First-principles data

[HSE06 on r2SCAN+rVV10 geometries] Be/O co-doped Al0.75Sc0.25N (8.33% Be on metal sites, 8.33% O on anion sites) constrained to the flat-layered hexagonal geometry, stress-free, one quasi-random Al32Sc12Be4N44O4 cell (remark: not checked against measurements): highest filled level relative to the wurtzite phase's (aligned at the anions) = 1.21 eV, lowest empty level relative to the wurtzite phase's (aligned at the anions) = -0.35 eV
[HSE06 on r2SCAN+rVV10 geometries] AlN in the flat-layer P6_3/mmc-type hexagonal structure (planarity imposed), with Li on 8.33% and Hf on 16.7% of cation sites, stress-free, one quasi-random Al36Hf8Li4N48 cell (remark: not checked against measurements): highest filled level relative to the wurtzite phase's (aligned at the anions) = 0.25 eV, lowest empty level relative to the wurtzite phase's (aligned at the anions) = 0.18 eV
[HSE06 on r2SCAN+rVV10 geometries] AlN in the flat-layer P6_3/mmc-type hexagonal structure (planarity imposed), with Be on 25% and Ge on 25% of cation sites, stress-free, one quasi-random Al24Be12Ge12N48 cell (remark: not checked against measurements): highest filled level relative to the wurtzite phase's (aligned at the anions) = 1.39 eV, lowest empty level relative to the wurtzite phase's (aligned at the anions) = -0.39 eV
[HSE06 on r2SCAN+rVV10 geometries] rock-salt AlN co-doped with 8.33 at.% Sr and 8.33 at.% Ge (cation basis), stress-free, one quasi-random Al40Sr4Ge4N48 cell (remark: not checked against measurements): highest filled level relative to the wurtzite phase's (aligned at the anions) = 0.00 eV, lowest empty level relative to the wurtzite phase's (aligned at the anions) = 0.37 eV
[HSE06 on r2SCAN+rVV10 geometries] ZnO in the flat-layer P6_3/mmc-type hexagonal structure (planarity imposed), with Li on 8.33% and Al on 8.33% of cation sites, stress-free, one quasi-random Zn40Li4Al4O48 cell (remark: not checked against measurements): highest filled level relative to the wurtzite phase's (aligned at the anions) = -0.06 eV, lowest empty level relative to the wurtzite phase's (aligned at the anions) = 0.08 eV
[HSE06 on r2SCAN+rVV10 geometries] rock-salt AlN co-doped with 12.5 at.% Mg and 12.5 at.% Zr (cation basis), stress-free, one quasi-random Al36Mg6Zr6N48 cell (remark: not checked against measurements): highest filled level relative to the wurtzite phase's (aligned at the anions) = 0.07 eV, lowest empty level relative to the wurtzite phase's (aligned at the anions) = -0.63 eV
[HSE06 on r2SCAN+rVV10 geometries] GaN in the flat-layer P6_3/mmc-type hexagonal structure (planarity imposed), with Ca on 4.17% and Ge on 4.17% of cation sites, stress-free, one quasi-random Ga44Ca2Ge2N48 cell (remark: not checked against measurements): highest filled level relative to the wurtzite phase's (aligned at the anions) = 0.48 eV, lowest empty level relative to the wurtzite phase's (aligned at the anions) = -0.07 eV